First-principles data

MS0 predicts that hexagonal CaAl$_{2}$Si$_{2}$ in P6$_{3}$/mmc, #194 has an electronic DOS in a window of about ±0.4 eV centered on the Fermi energy of 0.115 states/eV per atom. r2SCAN+SOC predicts that neutral antisite titanium on the niobium sublattice in orthorhombic TiNbMo$_{6}$ in Amm2, #38 (32-atom host supercell) has an electronic DOS in a window of about ±0.4 eV centered on the Fermi energy of 0.664 states/eV per atom.